A pair made of Al-site Y and Al-site Zr in w-aluminum nitride (q = +1) was studied in DFT (r2SCAN) (remark: such values missed their lab check), where its initial-state N 1s binding-energy shift from the perfect crystal (one atom 4.2 Å from the defect's centre) equals 1.13 eV.

A pair made of Ga-site Sc and the H interstitial in wurtzite gallium nitride (P63mc) (q = +1) was studied in DFT (r2SCAN) (remark: such values missed their lab check), where its initial-state N 1s binding-energy shift from the perfect crystal (one atom 0.6 Å from the defect's centre) equals 1.23 eV, its initial-state N 1s binding-energy shift from the perfect crystal (mean over 2 atoms 3.0 Å from the defect's centre, the lower in value of 2 sorts there) equals 0.03 eV, its initial-state N 1s binding-energy shift from the perfect crystal (one atom 3.0 Å from the defect's centre, the higher in value of 2 sorts there) equals 0.08 eV, its initial-state N 1s binding-energy shift from the perfect crystal (one atom 3.1 Å from the defect's centre) equals 0.61 eV, its initial-state N 1s binding-energy shift from the perfect crystal (mean over 3 atoms 3.2 Å from the defect's centre) equals 0.51 eV and its initial-state N 1s binding-energy shift from the perfect crystal (mean over 2 atoms 3.3 Å from the defect's centre) equals 0.44 eV.